DFT results

formula & space group & method & result \\
\hline
Li5V12O30 & P2/m & r²SCAN & G-modulus 41 GPa; Young's modulus E 108 GPa \\
Sr$_3$ZrTi$_2$N$_6$ & #59 & r²SCAN & total magnetic moment per atom 0.00 Bohr magnetons per atom \\